Simulation summary

With DFT-HSE06, we obtain for GaS$_{2}$ (P$\bar{1}$) a calculated band gap of 2.16 eV.